Calculated properties

Calculations on the removal of one surface atom as NiF2(g) on initially bare NiSi(010), in the setting Pnma, whose b is the shortest axis, after adsorbing 3.5 F per nm² (1.13 nm² cell) with RPBE//r2SCAN+rVV10 (remark: not checked against measurements; an upper bound; the starting surface has a lower form) yield a removal energy (at the easiest site found, with any ligands taken from the surface) of 5.88 eV.

Calculations on the removal of one surface atom as GaF3(g) on initially bare a-InGaZnO4 with 7.7 HF adsorbed per nm² (1.16 nm² cell) with rev-vdW-DF2//r2SCAN+rVV10 (remark: not checked against measurements; a rebuilt layer, which a real surface needn't reach; an upper bound; one patch of a glass that a learned potential made) yield a removal energy (at the easiest site found, with any ligands taken from the surface) of 3.31 eV.

With rev-vdW-DF2//r2SCAN+rVV10, we obtain for the removal of one surface atom as SiCl4(g) on Si(111):Cl with one Cl on every top-layer Si atom, plus 5.2 adsorbed Cl per nm² (1.15 nm² cell) (remark: not checked against measurements; a rebuilt layer, which a real surface needn't reach; an upper bound) a removal energy (at the easiest site found, with any ligands taken from the surface) of 2.57 eV.

Calculations on the removal of one surface atom as TiF4(g) on rearranged form of fluorinated rutile TiO2(110), with terminal F and bridging F, after replacing 1.7 O per nm² by 2 F each (1.15 nm² cell) with HSE06//r2SCAN+rVV10 (remark: not checked against measurements; a rebuilt layer, which a real surface needn't reach; an upper bound; sensitive to the slab's thickness) yield a removal energy (at the easiest site found, with any ligands taken from the surface) of 1.66 eV.